Benchmark for Mo3B2 (P4/mbm)

### Lattice constant c
| source | value | notes |
|---|---|---|
| PBEsol | 3.123 Å | calculated |
| PBE | 3.159 Å | calculated |
| r2SCAN | 3.147 Å | calculated |
| measured | 3.15 Å | U3Si2 type |
| measured | 3.146 Å | D5a, tetragonal |
| measured | 3.1 Å | tetragonal |

### Lattice constant a
| source | value | notes |
|---|---|---|
| PBEsol | 5.986 Å | calculated |
| r2SCAN | 6.012 Å | calculated |
| PBE | 6.02 Å | calculated |
| measured | 6 Å | U3Si2 type |
| measured | 6.002 Å | D5a, tetragonal |

### Density
| source | value | notes |
|---|---|---|
| PBE | 8.949 g/cm³ | calculated |
| r2SCAN | 9.05 g/cm³ | calculated |
| measured | 9.07 g/cm³ | tetragonal, theoretical density |
| measured | 9.071 g/cm³ | X-ray density |